Crystal	Symmetry	System	Functional	Energy of formation [eV/atom]
Y2P4O13	C2/c, No. 15	-	r²SCAN+rVV10	-2.9
Mn2Fe3Al3	Cm	no spin	r²SCAN	0.3
NaInSe2	R-3m, No. 166	-	r²SCANh	-1.0
Zn8Ge8Te7SeO48	P312	-	r²SCANh	-1.4
CaLa2Se4	I-42d, No. 122	-	r²SCAN+rVV10	-2.3
Tl2PbMo2O8	R-3m, No. 166	-	r²SCAN+rVV10	-1.8
SrPbTi2O6	Amm2	-	r²SCAN+U	-3.0
Pd2ZnSi	P21	-	r²SCAN	-0.6
Ni2V4O9	P-3c1	-	HSE06	-2.4
Ta2NbS6	Cmcm, No. 63	-	r²SCAN	-1.2
Ti5Nb	Cm, No. 8	-	PBEsol	0.1
NaLaP2S6	P-31c, No. 163	-	r²SCAN	-1.1
Er3NiCu2Al3	P-62m	-	r²SCAN	-0.6
ScHfRu2	Fm-3m, No. 225	-	r²SCAN	-0.8
ordered Ta0.25Nb0.75Te2	P-6m2, No. 187	-	r²SCAN+rVV10	-0.5
CaCu2Ga2	I4/mmm, No. 139	-	r²SCAN	-0.3
Ti2VTe4	C2/m	-	r²SCAN	-0.8
Fe4CoB2P	I4/mcm	-	r²SCAN	-0.3
AuGeTe	P213, No. 198	-	r²SCAN+rVV10	0.0
Cu3InO6	R-3m, No. 166	-	r²SCAN+rVV10	-0.7
Ho2CdSb4	P-4m2, No. 115	-	r²SCAN+rVV10	-0.8
NbMo4Ni4P4	I4/m, No. 87	-	r²SCAN	-0.6
Cd3BeS4	Pmn21, No. 31	-	r²SCAN	-0.9
tetradymite (Bi2Te2S)	R-3m, No. 166	-	vdW-DF-cx	-0.3
Hf3Fe2Si3	Cmcm, No. 63	-	r²SCAN+rVV10	-0.7
Pd12GaBi3	P4/mmm	-	r²SCAN	-0.3
BaPdGa	Pnma, No. 62	-	r²SCAN	-0.6
Sr4Ca11VO16	I4/mmm, No. 139	-	r²SCAN0	-3.1
La2Zn5Sn	Cmcm, No. 63	-	r²SCAN	-0.5
Hf24CrSi15	Imm2, No. 44	-	r²SCAN	-0.8
Lu15YO16Se8	Cm, No. 8	-	r²SCANh	-3.4
χ-WCo3	-	-	r²SCAN	0.1